Calculated properties

Cr1 F6 Zn1 (space group #148) was studied in PBEsol+U, where its largest spin moment on one atom equals 1.991 μB.
MgNiO2 (space group Pmmm) (-4.5% uniaxial strain along [001], other dimensions held) was studied in PBEsol+U, where its largest spin moment on one atom equals 1.698 μB.
Br4 O4 Sc3 V1 (space group #42) (under 6 GPa pressure) was studied in HSE06+D3(BJ), where its largest spin moment on one atom equals 1.627 μB.
Fe2 I1 K1 O6 (space group #146) was studied in r²SCAN+rVV10, where its largest spin moment on one atom equals 3.861 μB.
Within HSE06 hybrid DFT, Er1 Na1 O2 (space group #141) is found to have a largest spin moment on one atom of 2.977 μB.
Within TASK, C2 N2 Ni1 S1 Se1 (space group #8) (uniaxial [010] strain of +3%) is found to have a largest spin moment on one atom of 1.477 μB.
KVI3 (space group P63/mmc) was studied in B3LYP (remark: not the ground state), where its largest spin moment on one atom equals 2.826 μB.
Within DD-r²SCANH, F6 Mo1 Na1 Tl2 (space group #225) (biaxial ε∥ = +1%, (111) plane) is found to have a largest spin moment on one atom of 2.022 μB.
O6 Ru1 Sr1 Te1 (space group #149) (under 20 GPa pressure) was studied in HSE06 hybrid DFT, where its largest spin moment on one atom equals 1.289 μB.
Ba1 Cr1 O6 Sr1 Ta1 (space group #216) (under 4 GPa pressure) was studied in DFT (PBEsol) (remark: not the ground state), where its largest spin moment on one atom equals 2.366 μB.
F6 Li1 Mo1 Rb2 (space group #225) was studied in LDA (VWN), where its largest spin moment on one atom equals 1.903 μB.
Br1 I3 Mg1 V1 (space group #12) was studied in HLE17, where its largest spin moment on one atom equals 2.845 μB.